{"formula": "PbSi4C2Ge3", "sg": "Imm2", "xc": "LAK", "computed electronic band gap [eV]": 0.00}
{"formula": "MgGa₂SiN₄", "sg": "No. 121", "case": "at 6 gigapascals", "xc": "evGW0@r2SCAN", "computed electronic band gap [eV]": 5.06}
{"formula": "ordered In₀.₄Al₀.₆N", "sg": "No. 160", "case": "at 5 gigapascals", "xc": "DSH+SOC", "computed electronic band gap [eV]": 2.60}
{"formula": "ordered PbZnS₁.₅Te₀.₅", "sg": "No. 156", "xc": "evGW0@r2SCAN", "computed electronic band gap [eV]": 1.12}